Simulation summary

- HfZrFe2 (space group P4/mmm): r²SCAN bulk elastic modulus 139 GPa
- Fr2 K1 O14 Si4 U2 (space group Cmmm, orthorhombic): r2SCAN+U maximum spin moment within an atomic sphere 1.28 Bohr magnetons
- Mn4 Ni15 Pd1 (space group P4/mmm, tetragonal): r²SCAN saturation magnetic polarisation Js 1.30 T, spin polarization at the Fermi level -51 %
- La2Rh3AgSb4 (space group P-4m2): r²SCAN L* (CIELAB colour) 71, redness (a*) -3, CIELAB b* (+ yellow, − blue) 2, CIELAB chroma C* 4
- Ga1 Ni2 Sc4 Zn1 (space group R-3m, rhombohedral): r²SCAN Sc–Zn nearest-neighbor distance 2.79 Å, Sc–Ni nearest-neighbor distance 2.80 Å, Sc–Ga nearest-neighbor distance 2.82 Å
- C15H14N2OSe (space group P-1): r2SCAN+rVV10 me* 5.50 m₀
- Na4 Np3 Pa1 Se8 (space group R-3m, rhombohedral), recoil-free γ-ray resonance absorption by neptunium-237: r2SCAN+rVV10 δ(Np) relative to NpAl2 23 mm/s
- Os1 Sb1 Se1 (space group P21/c, monoclinic): GW (G₀W₀@r2SCAN) calculated VBM–CBM gap 1.45 eV